Computed values

wurtzite InN [P63mc], interstitial Fe, with chemical potentials relative to the elements of -0.11 eV for Fe
functional: r²SCAN with HSE06 band edges
remark: an unsure finite-size correction; a lower state may be missing; the defect may not keep this charge in a larger cell; not checked against measurements
formation energy with Fermi level at valence band top (charge +4): 0.77 eV

tetragonal PbTiO3 [P4mm], S on O's site, on the 1b site with 1 Ti neighbours at a mean 1.76 Å, with the pure elements as reservoirs
functional: DFT-HSE06
remark: an unsure finite-size correction; not checked against measurements
formation energy with Fermi level at valence band top (charge +6): -0.22 eV